formula & space group & case & method & remark & result & lab value \\
\hline
tetragonal CdPb$_4$S$_5$ & I4/m, #87 & - & TASK & - & hole effective mass m$_h$* harmonically averaged over directions 0.363 m₀ & - \\
TiMoRu3Ir3 & P4mm & on the lattice of TiMoRu3Ni3 & revTPSS & - & mean density of states in a window of roughly ±0.2 eV centred on E$_F$ 0.694 states/eV per atom & - \\
rhombohedral Ge$_3$Si$_{11}$ & R3m, #160 & uniaxial strain ε = +1.6% along [1$\bar{1}$00] & Tersoff (force field) & - & strain-induced change in total energy 2.315 meV atom⁻¹; uniaxial stress σ (positive in tension) 2.265 GPa & - \\
Ac2 S1 Se1 Te1 & No. 156 & - & LAK & - & calculated energy gap 2.68 eV & - \\
monoclinic Ag$_2$Au$_3$ & C2/m, #12 & (001) in-plane biaxial strain of +2.4% & hybrid DFT (HSE06) & - & mean density of states in a window of roughly ±0.2 eV centred on E$_F$ 0.219 states/eV per atom; mean in-plane stress (negative in compression) 2.527 GPa & - \\
tetragonal ScSr$_2$ & I4/mmm, #139 & - & DFT-PBEsol & - & wavenumber of the lowest-lying optical phonon at the Brillouin zone centre (negative if imaginary) 81.87 cm⁻¹ & - \\
hexagonal CaSrNCl & P6$_3$mc, #186 & - & r²SCAN+D4 & - & wavenumber of the lowest-lying optical phonon at the Brillouin zone centre (negative if imaginary) 51.99 cm⁻¹; mean electronic dielectric constant ε$_∞$ 4.302; long-wavelength index of refraction (isotropic average) 2.074; n$_e$ − n$_o$ -0.092 & - \\
tetragonal AlCu$_2$Ta & P4mm, #99 & - & DFT-PBEsol & - & calculated energy gap 0.00 eV & - \\
orthorhombic GaZnHfMg & Pmmm, #47 & (010) in-plane biaxial strain of +0.75% & AM05 & - & mean atomic volume 17.2 Å³ per atom & - \\
Ta2CrFe & Fm-3m & +3% biaxial strain in the (001) plane, other dimensions held & PET-OMat-S (machine-learned potential) & without LO-TO splitting & maximum zone-center phonon frequency (no LO-TO splitting) 260 cm⁻¹ & - \\
trigonal Cd$_5$HgS$_3$Se$_3$ & P3m1, #156 & - & DFT (LDA) & - & formation enthalpy -0.54 eV atom⁻¹ & - \\
Mg2Ag2Ga2SeS5 & P1 & - & DFT (r2SCAN) & - & formation enthalpy -0.95 eV atom⁻¹ & - \\
C54 titanium digermanide & - & - & PET-OMat-S (machine-learned potential) & without LO-TO splitting & maximum zone-center phonon frequency (no LO-TO splitting) 292 cm⁻¹ & - \\
RbBrCl2 & R-3m & - & DFT (LDA) & - & elastic-constant Debye temperature T$_D$ 175.6 K & - \\
tetragonal Cu$_2$AgCl$_4$ & I$\bar{4}$, #82 & - & GFN1-xTB (tight binding) & - & wavenumber of the lowest-lying optical phonon at the Brillouin zone centre (negative if imaginary) 50.13 cm⁻¹ & - \\
CdGa2Se4 & P-42m & - & TM & - & calculated minimum direct band gap 1.391 eV & CdGa2Se4 (I-4): smallest direct gap 2.5 eV (photoconductivity) \\
orthorhombic AlAuS$_2$ & Pccm, #49 & - & r²SCAN+D3(BJ) & - & formation enthalpy -0.85 eV atom⁻¹ & - \\
hexagonal ZnCoLa & P$\bar{6}$m2, #187 & - & r²SCAN+SOC & doubtful: a missing or small moment may come from starting with too little spin, or none & mean density of states in a window of roughly ±0.2 eV centred on E$_F$ 0.781 states/eV per atom & - \\
orthorhombic CuIrRuNb & Pmmm, #47 & - & hybrid DFT (HSE06) & - & formation enthalpy -0.28 eV atom⁻¹ & - \\
monoclinic AuAg$_2$Pd$_6$Lu$_3$ & C2/m, #12 & - & DFT (r2SCAN) & - & average bond length from Ag to its 12 closest atoms 2.902 angstrom; average bond length from Au to its 12 closest atoms 2.897 angstrom & - \\
TaB2 & Pmmn & - & r²SCAN+SOC & - & mean density of states in a window of roughly ±0.2 eV centred on E$_F$ 0.442 states/eV per atom & - \\
Ni5SnSb & P4/mmm & - & DFT (LDA) & - & mean atomic volume 13.3 Å³ per atom & - \\
trigonal MoTiS$_2$Te$_2$ & P3m1, #156 & - & HISS & - & calculated energy gap 0.43 eV & - \\
rhombohedral TaLiS$_3$ & R3c, #161 & - & DFT-PBEsol & - & wavenumber of the lowest-lying optical phonon at the Brillouin zone centre (negative if imaginary) -42.98 cm⁻¹ & - \\